Simulation summary

With MS1, we obtain for NiAs-type IrSn a formation energy of -0.22 eV per atom. Calculations on rhombohedral Ge8Si7C (R3m) with PBEsol yield a bulk modulus of 85 GPa. With r2SCAN, we obtain for tetragonal ScAuO (P4/nmm) a cell volume per atom of 15.3 Å³/atom. Calculations on rhombohedral CaNi4O8 (R-3m) (uniaxial [0001] strain of -1%) with PBEsol+DMFT yield a computed bandgap energy of 0.76 eV. With OFR2, we obtain for tetragonal MnFeGa (I4mm) a total magnetic moment per atom of 1.35 μB per atom. Calculations on tetragonal HfZrN2O (I4mm) with LDA (remark: doubtful) yield a directionally averaged hole effective mass (harmonic mean) of 0.566 m₀. With HSE06, we obtain for cubic ZrFeRhGa (F-43m) ((001) plane strained biaxially by +1.5%, remaining dimensions unchanged) a lowest ω_opt(Γ) (< 0 if imaginary) of 179.2 cm^-1. Calculations on β-molybdenum digermanide (uniaxial [001] strain of -1.6%) with r2SCAN yield a lowest ω_opt(Γ) (< 0 if imaginary) of 188.5 cm^-1.